Ag [Fm3̄m], migration of a substitutional Ir impurity atom into a neighboring V_Ag, 2.9 Å jump with fractional vector 0, 0.5, 0.5 | r2SCAN (remark: not checked against measurements) | migration energy Em 1.30 eV
Ge substituting for one Mo atom at a depth of 0.6 Å in Si-terminated Mo₃Si(110) | rev-vdW-DF2 | Ge z-coordinate relative to the top atoms of the clean slab (positive towards vacuum) -0.41 angstrom | distance of Ge from the ideal lattice position 0.28 angstrom | distance between Ge and the closest Si atom 2.62 angstrom | distance between Ge and the closest Mo atom 2.68 angstrom | QTAIM charge of Ge -0.02 e | maximum host-atom displacement 0.17 angstrom
cubic In₂O₃ (Ia-3) doped with 1.9×10²¹ cm⁻³ Mo (6.25% of the In sites), periodic array of neutral dopants, site beside 6 O, at the undoped r2SCAN lattice, site symmetry -3 | r2SCAN (remark: not checked against measurements; another form is close in energy, and other methods may prefer it) | theoretical change in Eg due only to the lattice strain from the dopants 0.016 eV
reaction Ni(CH3CH(CH2)CH3)(tmeda)Cl* → Ni(tmeda)Cl* + CH3CH(CH2)CH3* on Al/Ni-terminated NiAl(110), tmeda: tetramethylethylenediamine | optB88-vdW//rev-vdW-DF2 (remark: this method puts whole depositions too far uphill) | ΔrE for separately adsorbed species -0.72 eV
N_O in amorphous In-Ga-Zn-O (In:Ga:Zn = 2:1:1), at an O site originally bonded to Ga at 1.87 Å, In at 2.05 Å, In at 2.14 Å | r2SCAN (remark: a learned potential made the glass; not checked against measurements, and a related check on crystals missed; one site in one model) | charge-state transition level (+/-) referenced to the VBM 0.35 eV
ZrCp(NMe2)3 adsorbed on hydroxylated wurtzite ZnO(10-10), with 3.0 terminal OH, 3.0 bridging OH and 3.0 H2O per nm², coverage 0.75 per nm², intact | r²SCAN+rVV10 (remark: at best metastable, as a reacted form is lower in r2SCAN+rVV10) | adsorbate charge state from Bader charge analysis (net charge, electron gain negative) 0.08 e | adsorption-induced change in vacuum level, ΔE_vac -0.11 eV
aqueous cleavage of the Si-O bond of Si(OH)2(O⁻)-OSiH3 (a cluster model of SiO2 in an alkali) by HF2⁻, 3 further explicit waters, etchant at 1 mol/L, associative path | ωB97M-V/C-PCM//B3LYP-D4 (remark: this method missed its lab check; continuum solvation is poor at so high a charge) | free energy of the pre-reaction complex with respect to the isolated reactants at 25 °C -43.8 kJ/mol | activation free energy from the separated reactants to the first transition state (Si–F bond formation) at 25 °C -3.2 kJ/mol | ΔGIM relative to the sum of the isolated reactants (adduct intermediate, T = 25 °C) -19.5 kJ/mol | Gibbs energy at 25 °C of the second transition state, where the silicon–oxygen bond breaks, referenced to infinitely separated reactants 13.8 kJ/mol | G(product complex) − G(separated reactants) at 25 °C -28.1 kJ/mol
vdW stack of 4 WSe₂ layers in AbA-BaB-AcA-CaC registry, sites lettered from the bottom, anions in capitals | LDA (remark: not checked against measurements) | ΔV (electrostatic potential averaged over atomic sites, layer 2 − layer 1, counted from the bottom) 12.1 mV | ΔV (electrostatic potential averaged over atomic sites, layer 3 − layer 2, counted from the bottom) -62.8 mV | ΔV (electrostatic potential averaged over atomic sites, layer 4 − layer 3, counted from the bottom) -14.4 mV
gas-phase reaction S(OH)2 → S(OH) + OH | CCSD(T)//PBE0-D3(BJ) (remark: not checked against measurements) | bond dissociation enthalpy at 298 K 305.5 kJ/mol
gas-phase negative ion formation via e⁻ + CH₂(SiH₃)₂ → SiH₃CH₂SiH₂⁻ + H, parent molecule: 1,3-disilapropane | PBE0-D3(BJ)//ωB97X-D3(BJ) (remark: not checked against measurements) | 0 K thermochemical threshold energy 2.35 eV
gas-phase DEA reaction e⁻ + RhBr → Rh + Br⁻ | ωB97M-V//ωB97X-D3(BJ) (remark: not checked against measurements; a ground state's spin is unsure; an atom's spin-orbit lowering may be too small) | 0 K thermochemical threshold energy -0.03 eV
monoclinic HfO₂, Au_Hf, charge +2, spin 1/2, about C1 symmetry, nucleus: Hf with 7 O at 2.01 to 2.29 Å, 2.19 Å from the atom with the most spin, mean of 2 alike | PBEsol on HSE06 geometries | Voronoi spin population of the atom -0.008 electrons